Calculated properties

SnCdCu2SeS3 (Cm), neutral missing S atom, S-rich; DFT-r2SCAN; ΔE_f: 1.74 eV
GaBiSe3 (Ama2), neutral missing Se atom, Se-rich; r²SCAN+D4; ΔE_f: 2.05 eV
Cu3BaO4 (Cmmm), neutral missing O atom, O-rich; DFT-r2SCAN; ΔE_f: 2.73 eV
kesterite SnBeCu2Se4, neutral missing Se atom, Se-rich; DFT-r2SCAN; ΔE_f: 1.98 eV
NaSbSe2 (R-3m), neutral missing Se atom, Se-rich; r²SCAN+rVV10; ΔE_f: 2.10 eV
CsTeSe3 (P2_1/c), neutral missing Se atom, Se-rich; DFT-r2SCAN; ΔE_f: 0.58 eV
WTi4C5 (R-3m), neutral missing C atom, C-rich; DFT-r2SCAN; ΔE_f: -0.37 eV
La3Rh4Ge4 (Immm), neutral La vacancy, La-rich; DFT-r2SCAN; ΔE_f: 4.38 eV
HfTh2Rh2Er2O12 (C2/m), neutral missing O atom, O-rich; DFT-r2SCAN; ΔE_f: 3.38 eV
3R-silver indium oxide, neutral missing O atom, O-rich; DFT-r2SCAN; ΔE_f: 3.48 eV
Pr7UN8 (Fm-3m), neutral N vacancy, N-rich; r²SCAN+rVV10; ΔE_f: 2.97 eV
IrTiCa2O6 (P2_1/c), neutral missing O atom, O-rich; DFT-r2SCAN; ΔE_f: 3.51 eV
MgKBO3 (P2_13), neutral missing O atom, O-rich; DFT-r2SCAN; ΔE_f: 6.37 eV
GaSc2Te (P6_3/mmc), neutral missing Ga atom, Ga-rich; DFT-r2SCAN; ΔE_f: 1.78 eV
double perovskite barium magnesium tungstate (Fm-3m), neutral missing W atom, W-rich; r²SCAN+U; ΔE_f: 15.60 eV
CaPb3Te4 (Cmmm), neutral Pb vacancy, Pb-rich; r²SCAN+rVV10; ΔE_f: 2.25 eV
CaRh2B2 (Fddd), neutral Ca vacancy, Ca-rich; DFT-r2SCAN; ΔE_f: 3.45 eV
AgNd2Se (R-3m), neutral missing Ag atom, Ag-rich; r²SCAN+rVV10; ΔE_f: 0.76 eV
CuSiO3 (copper metasilicate) (Pmma), neutral missing O atom, O-rich; DFT-r2SCAN; ΔE_f: 4.60 eV
Cu2HgSe3 (Cc), neutral Se vacancy, Se-rich; r²SCAN+rVV10; ΔE_f: 1.02 eV
V4GaAlN2 (P-6m2), neutral N vacancy, N-rich; DFT-r2SCAN; ΔE_f: 2.89 eV
Zn2PtSr3 (Pnma), neutral missing Pt atom, Pt-rich; DFT-r2SCAN; ΔE_f: 2.42 eV
La3B2N4 (Immm), neutral missing N atom, N-rich; DFT-r2SCAN; ΔE_f: 3.21 eV
LaNbN2 (P63/mmc), neutral N vacancy, N-rich; DFT-r2SCAN; ΔE_f: 3.53 eV
La(HCO2)3 (lanthanum formate) (R3m), neutral missing La atom, La-rich; DFT-r2SCAN; ΔE_f: 12.29 eV
AuCs2Br5 (I4mm), neutral missing Br atom, Br-rich; r²SCAN+rVV10; ΔE_f: 0.83 eV
Zn2Pd2Ba (I4/mmm), neutral missing Ba atom, Ba-rich; DFT-r2SCAN; ΔE_f: 3.34 eV
TlAg2AlTe4 (I-4), neutral Te vacancy, Te-rich; r²SCAN+rVV10; ΔE_f: 1.69 eV
Be2CuIr (Fm-3m), neutral missing Cu atom, Cu-rich; DFT-r2SCAN; ΔE_f: 1.15 eV
TlAsS2 (P2_1/c), neutral missing As atom, As-rich; r²SCAN+rVV10; ΔE_f: 1.76 eV
ScCuS2 (P3m1), neutral missing S atom, S-rich; DFT-r2SCAN; ΔE_f: 3.31 eV
CsSbSe2 (P-1), neutral missing Se atom, Se-rich; r²SCAN+rVV10; ΔE_f: 1.40 eV